DFT results

Within PBEsol, Mo4FeCr7V2Ta2 (space group I-42m) is found to have a magnetic moment of 0.03 μB per atom.
Within r²SCAN, NaUO3 (sodium uranate(V)) (space group Pm-3m) is found to have a magnetic moment of 0.20 μB per atom.
MgHf2Ni9 (space group P4/mmm) (+2.4% biaxial strain in the (001) plane, other dimensions held) was studied in PBEsol, where its magnetic moment equals 0.07 μB per atom.
Within HSE12s, MnAu2Sn intermetallic (space group Fm-3m) is found to have a magnetic moment of 1.13 μB per atom.
Within PBEsol, BiNi2SbO8 (space group Imm2) is found to have a magnetic moment of 0.15 μB per atom.
Within PBEsol, Ta5VPtSb (space group Pmm2) is found to have a magnetic moment of 0.14 μB per atom.
Within TASK, the magnesium manganese selenide MgMnSe2 (space group P-4m2) is found to have a magnetic moment of 1.25 μB per atom.
the potassium ruthenium oxide KRuO3 (space group P2_1/c) was studied in r²SCAN, where its magnetic moment equals 0.20 μB per atom.
Within r²SCAN, Pd6NiBi intermetallic (space group P4/mmm) (-2% [001] uniaxial strain) is found to have a magnetic moment of 0.23 μB per atom.
BaCo3Cu2 intermetallic (space group P6/mmm) was studied in PBEsol, where its magnetic moment equals 0.66 μB per atom.
Within PBEsol+SOC, Sc6Ru4FeCo intermetallic (space group P4/mmm) (uniaxially strained by +3% along [100], zero transverse strain) is found to have a magnetic moment of 0.12 μB per atom.
MnGeO2 (space group Cmc21) was studied in vdW-DF-C09, where its magnetic moment equals 0.00 μB per atom.